subsurface interstitial B under the Si-terminated tetragonal WSi2(112) surface, 1.2 B atoms/nm², most stable site 2.15 to 4.3 Å deep by RPBE on rescaled rev-vdW-DF2 geometries (remark: the same calculation in rev-vdW-DF2 missed its lab check on pure metals; reference state: metastable, as a structure with a displaced host atom lies lower) -> energy relative to B on the surface -0.27 eV
elementary step MoF₆* → MoF₅* + F* on tetragonal MoSi₂(112) (Si termination) with CH₃ pre-adsorbed at 6.5 per nm², in-plane cell area 1.24 nm² by rev-vdW-DF2 (remark: the layer has a lower arrangement that the search missed; the saddle has no imaginary mode on a rigid slab; the surface itself rearranges; the layer rearranges into a higher form than its reference, and a lower one may exist; may include a further rebuilding of the surface; the saddle is mainly another motion than the bond's breaking) -> Mo-F distance in the transition state (breaking bond) 3.20 Å, net Bader charge on the adsorbate in the transition state -1.73 e, zero-point correction to the forward barrier 0.00 eV
a free-standing (111) film of 5 cation layers cut from polar orthorhombic (Pca21) ZrO2, polar axis c, with 2 H2O taken up on each face per 46 Å² cell by r2SCAN on r2SCAN+rVV10 geometries (remark: not checked against measurements; it may have no barrier to the lower form; sensitive to the arrangement of H; only metastable) -> vacuum level at the polarization's positive face minus that at its negative face -1.03 eV
Si, nearest-neighbor As_Si–Te_Si pair, charge-state-specific ground-state geometry by HSE06 (remark: the pair may not be bound; a charge isn't stable at this strain) -> change in formation energy at -2% biaxial strain in the (001) plane in the most favourable orientation (charge +2, Fermi level at the valence band top) 438 meV, change in formation energy at +2% biaxial strain in the (001) plane in the most favourable orientation (charge +2, Fermi level at the valence band top) 50 meV, change in formation energy at -1% strain under uniaxial stress along [110] in the most favourable orientation (charge +2, Fermi level at the valence band top) 180 meV
gaseous SiF2(NHMe), name: difluoro(methylamido)silicon by G0W0@ωB97X-D3(BJ)//ωB97X-D3(BJ) (remark: not checked against measurements) -> binding energy of occupied level 13 (counted from the highest, with levels of like energy grouped) 22.7 eV, binding energy of occupied level 14 (counted from the highest, with levels of like energy grouped) 28.1 eV, binding energy of occupied level 15 (counted from the highest, with levels of like energy grouped) 37.2 eV
amorphous InGaZnO₄ with a surface OH density of 6.9 nm⁻², band of the In-O stretch of O bonded to Ga, In and Sn (mixed with the Sn-O stretch of O bonded to Ga, In and Sn; one mode per cell) at the reacting site before the step O-SnMe3* + H2O → O-SnMe2(OH)* + CH4 (earlier: SnMe4 binds at O-H and loses Me as CH4), in-plane cell area of 1.2 nm² by r2SCAN+rVV10 (remark: such values missed their lab check in r2SCAN+rVV10; one small patch, and a learned potential made the glass) -> harmonic wavenumber 536 cm-1
HfO₂ + 6.25 at.% Gd (cation basis), orthorhombic Pbca, antipolar, with 1.56% of O sites empty to balance the dopant charge, epitaxially strained to the (111) plane of the polar phase at +3% biaxial strain, in its own lowest-energy orientation, single Hf₃₀Gd₂O₆₃ SQS by r2SCAN+rVV10 -> effective coordination number of Gd 7.0, mean bond length of Gd 2.347 Å, effective coordination number of Hf 6.6, mean bond length of Hf 2.144 Å, effective coordination number of O 3.3, mean bond length of O 2.151 Å
4H-SiC (space group P63mc), As on Si's site next to B on C's site, 4H polytype, charge +1, spin 1/2, on the quasi-cubic site of C and the quasi-cubic site of Si, about C1 symmetry, nucleus: Si with 3 C at 1.88 to 1.89 Å and 1 B at 1.93 Å, 1.93 Å from the atom with the most spin by PBEsol on HSE06 geometries (remark: probably depends on the cell's size; the isotropic part lacks core polarization) -> isotropic ²⁹Si hyperfine coupling a 10.7 MHz, axial ²⁹Si hyperfine coupling b (A∥ = a + 2b) 0.32 MHz
amorphous In-Ga-Zn oxide (In:Ga:Zn = 1:1:2), Ga atom (neighbours O at 1.87, 1.91 and 1.91 Å; nearest metal Zn at 2.89 Å; 3.44 Å from the defect) with the most spin in its sphere at an O vacancy holding one H (charge 0; as H on metal; the missing O was bonded to 2 Ga and 1 Zn; nearest metals Ga at 1.5 Å, Zn at 2.0 Å, In at 3.0 Å, Zn at 3.2 Å and Zn at 3.3 Å) by HSE06 on r2SCAN geometries (remark: a learned potential made the glass; this form is never the stable one in HSE06) -> net s spin on the atom (in its PAW sphere) 0.175 electrons, net p spin on the atom (in its PAW sphere) 0.118 electrons, net d spin on the atom (in its PAW sphere) 0.008 electrons
gas-phase protolysis Si(CH3)(N(CH3)2)(NH2)2 + NH3 → Si(N(CH3)2)(NH2)3 + CH4 by ωB97M-V//ωB97X-D3(BJ) -> reaction enthalpy at 298 K -70.2 kJ/mol, Gibbs energy of reaction at 100 °C and 1 bar -62.9 kJ/mol, Gibbs energy of reaction at 200 °C and 1 bar -60.9 kJ/mol, Gibbs energy of reaction at 300 °C and 1 bar -58.9 kJ/mol, Gibbs energy of reaction at 400 °C and 1 bar -56.9 kJ/mol
luzonite Ga3AlAs4 (space group P-43m), Y on Ga's site, an ordered alloy, with the pure elements as reservoirs by r2SCAN with HSE06 band edges (remark: not checked against measurements) -> formation energy with Fermi level in mid gap -0.48 eV, most stable charge with Fermi level in mid gap 0.00 e
orthorhombic ZrSi₂ (space group Cmcm), argon trapped by the zirconium vacancy, Ar adjacent to 10 Si by r2SCAN (remark: not checked against measurements) -> binding energy of interstitial Ar to the vacancy (positive if they attract, without zero-point energy) 3.35 eV, binding energy of interstitial Ar to the vacancy (positive if they attract, with zero-point energy) 3.35 eV
amorphous In-Ga mixed oxide with a molar In-to-Ga ratio of 1:2, O atom (neighbours Ga at 1.86 Å (which has 4 O), Ga at 1.96 Å (5 O), Ga at 2.17 Å (5 O), In at 2.28 Å (7 O)), defect-free, melt-quenched sample 1, broadened by 1 eV, energy scale aligned to the experimental peak of ZnO by r2SCAN with half a core hole (remark: such values missed their lab check; a learned potential made the glass) -> onset of the O K-edge absorption (where the cross-section reaches 0.25 Mb) 532.81 eV, centroid of the O K-edge absorption (over 528 to 548 eV) 539.26 eV, peak energy of the O K-edge absorption (1st of 4 peaks) 535.1 eV, peak energy of the O K-edge absorption (2nd of 4 peaks) 536.7 eV, peak energy of the O K-edge absorption (3rd of 4 peaks) 538.9 eV, peak energy of the O K-edge absorption (4th of 4 peaks) 542.9 eV
single Mg atom adsorbed at the B step edge (triangular microfacet) of Ir(111) by PBEsol (remark: the same calculation in r2SCAN+rVV10 missed its lab check on metal adatoms) -> adsorption energy at the step's foot, from the free atom (negative if bound) -3.573 eV
monoclinic HfO2 (space group P21/c), Mg on Hf's site next to a vacancy of O, on the O site with 3 Hf neighbours at a mean 2.08 Å, net spin 0 μB at charge +2 and 1 μB at charge +1 by DD-r2SCAN (remark: one charge is never the lowest (negative U); from an extrapolated curve; such values missed their lab check) -> relaxation energy (charge +2, from the geometry of charge +1) 2.78 eV
amorphous Ga-Zn mixed oxide with a molar Ga-to-Zn ratio of 1:1, Ga atom (bonded to 4 O; 3.65 Å from the defect) at an O vacancy (charge 0; the missing O was bonded to 2 Ga and 1 Zn; nearest metals Ga at 1.5 Å, Ga at 1.6 Å, Zn at 2.3 Å, Zn at 3.3 Å and Ga at 3.6 Å) by r2SCAN (remark: not checked against measurements; a learned potential made the glass; with the core hole its sign may differ) -> initial-state Ga 1s binding-energy shift (relative to its element's mean in the defect-free film) 0.26 eV, initial-state Ga 1s binding-energy shift (relative to the same atom without the defect) 0.05 eV
perovskite SrTiO₃ with 1 Sr replaced by Ba and 1 Ti by Zr in a supercell of 8 formula units, one quasi-random cell, stress-free, space group R3 by r2SCAN+rVV10 (remark: not checked against measurements) -> effective coordination number of Ba 11.6, largest displacement of Ba from its ideal site 0.09 Å, mean bond length of Ti 1.949 Å, shortest bond of Ti 1.868 Å, effective coordination number of Ti 5.7, largest displacement of Ti from its ideal site 0.15 Å
amorphous Ga-Zn mixed oxide with a molar Ga-to-Zn ratio of 2:1, Ga atom (bonded to 4 O; 3.39 Å from the defect) at an O vacancy (charge +2; the missing O was bonded to 2 Ga and 1 Zn; nearest metals Ga at 2.0 Å, Ga at 2.3 Å, Zn at 2.5 Å, Ga at 3.1 Å and Ga at 3.4 Å) by r2SCAN (remark: not checked against measurements; a learned potential made the glass; includes a lasting rearrangement of the glass; without the cell's charged background, about 0.2 eV higher per unit of positive charge; with the core hole its sign may differ) -> initial-state Ga 1s binding-energy shift (relative to its element's mean in the defect-free film) 0.37 eV, initial-state Ga 1s binding-energy shift (relative to the same atom without the defect) -0.20 eV
initially clean TiN(100) with 8.4 O atoms added per nm², recoil ejection of O from the surface, PKA: outermost O with 2 O–Ti bonds to the surface, direction: outward normal, cell: 0.71 nm², temperature: 0 K by r2SCAN molecular dynamics (remark: not checked against measurements; from the kinematics of one elastic head-on hit from behind, so not a sputtering threshold) -> minimum He ion energy to give the threshold recoil 16.4 eV, minimum Ne ion energy to give the threshold recoil 10.6 eV, minimum Ar ion energy to give the threshold recoil 12.8 eV, minimum Kr ion energy to give the threshold recoil 19.4 eV, minimum Xe ion energy to give the threshold recoil 27.0 eV, minimum electron energy to give the threshold recoil 71.4 keV
sapphire (Al₂O₃), Cr_Al, charge -2, spin 5/2, about C3 symmetry, nucleus: O with 4 Al at 1.86 to 1.98 Å, 2.99 Å from the atom with the most spin, mean of 3 alike by r2SCAN on HSE06 geometries -> quadrupole coupling eQVzz/h of ¹⁷O 2.17 MHz, net spin on the atom (in its Voronoi cell) 0.033 electrons
the reaction SiCH3* + H* → CH4* + Si* on W(110) by rev-vdW-DF2 (remark: this method missed its lab check; only an estimate, as no saddle converged) -> activation barrier from the separately adsorbed reactants 1.56 eV
CH₃CH₂I on Cp-precovered Rh(111) (1.9 Cp/nm²), in-plane cell area 1.57 nm² by r2SCAN+rVV10//rev-vdW-DF2 (remark: the same calculation in rev-vdW-DF2 missed its lab check on clean surfaces; the slab's lower magnetic state isn't used; the clean surface's cell may differ in width) -> change in adsorption energy from the clean surface (positive if weaker) 0.22 eV
sinoite (Si₂N₂O), nearest-neighbor B_Si–V_O pair, charge-state-specific ground-state geometry by DD-r2SCAN (remark: the supercell may bias an open shell's anisotropy; not checked against measurements) -> slope of the formation energy with tensile biaxial strain in the (001) plane (charge 0) 18 meV/%, slope of the formation energy with tensile strain under uniaxial stress along [100] (charge 0) -19 meV/%
bare θ-TaN(0001), ending in Ta, C atom (in C2H5; bonded to 3 H and C, and to Ta of the surface) of reacted EtSH (split into C2H5 (on Ta), S (on Ta) and H (on Ta)), adsorbed at an areal density of 1.12/nm² by PBEsol ΔSCF on r2SCAN+rVV10 geometries (remark: its lab check passed, but had no case like this; the surface is metastable, as it has a lower form; other products may be lower) -> core-level C 1s binding energy (from the Fermi level, calibrated to one measured line) 284.80 eV
gaseous Bi(vinyl), name: vinylbismuth by binary-encounter-Bethe (BEB) theory on Hartree-Fock orbitals with an ωB97M-V threshold (remark: this method missed its lab check) -> peak total electron-impact ionization cross section 10.2 Å²
BP (F-43m) with Ge on 6.25% of the P sites (2.7×10²¹ cm⁻³), periodic array of neutral dopants, at the undoped r2SCAN lattice, no spin-orbit coupling by r2SCAN (remark: not checked against measurements) -> number of free holes per dopant 1
Ge(100)-(2×1) with 0.5 ML SH and 0.5 ML H, one of each per dimer, every SH on the same side of the dimer row, reaction S-H* + AlMe3 → S-AlMe2* + CH4 (first ligand exchange), A = 1.28 nm² per surface cell by r2SCAN+rVV10 -> zero-point correction to the activation barrier (from the adsorbed state) -0.05 eV, zero-point correction to the transition-state energy (relative to the separated reactants) 0.02 eV, zero-point correction to the adsorption energy before reaction 0.07 eV, zero-point correction to the reaction energy (from the separated reactants to the separated products) 0.13 eV
gas-phase dissociative electron attachment e⁻ + PdCpH → PdH + Cp⁻ by ωB97M-V//ωB97X-D3(BJ) (remark: not checked against measurements) -> thermochemical threshold energy at 0 K 0.13 eV
am-In₂O₃, O atom (bonded to 4 In at 2.11 to 2.64 Å), sample 5, generated by quenching, no defect introduced by r2SCAN (remark: such values missed their lab check; a learned potential made the glass) -> quadrupole coupling C_Q of ¹⁷O 2.04 MHz, field-gradient asymmetry η 0.57
additional cobalt atom in the amorphous Hf₂Si₂O₅N₂ matrix, defect charge +2, ensemble average over cells by r2SCAN (remark: a learned potential made the glass) -> Bader charge of Co (at the transition state of migration) 1.24 e, net spin moment (at the transition state of migration) 3 μB, distance from Co to its nearest atom (at the transition state of migration) 1.92 Å, strain energy of the glass (at the transition state of migration) 2.73 eV
reaction H2* → 2 H* on Ru/Si-terminated CsCl-type RuSi(110) precovered with 14.4 H per nm², in-plane cell area 0.97 nm² by r2SCAN+rVV10//rev-vdW-DF2 (remark: the same calculation in rev-vdW-DF2 missed its lab check on clean surfaces' barriers; getting through the layer probably has a higher barrier; the top lies below the separated reactants or products) -> activation barrier from the adsorbed reactant -0.16 eV, reverse activation barrier from the separately adsorbed products 0.13 eV, energy of the transition state relative to the gas-phase reactant -0.21 eV
oxidation of the Si–Si bond in the silicon cluster model SiF₃-SiH₃ by ClO⁻ in aqueous solution, 3 further explicit waters, etchant at 1 mol/L, a second alternative to the lowest path found, multistep oxidation by DLPNO-CCSD(T)/CBS//B3LYP-D4 plus ωB97M-V/SMD solvation (remark: this method missed its lab check; rough, as a constrained structure stands in for a saddle; only the oxidant's O transfer was searched, and its Cl transfer may be much faster) -> Gibbs energy barrier at 25 °C (largest rise from the reactants or any minimum reached first) 63.2 kJ/mol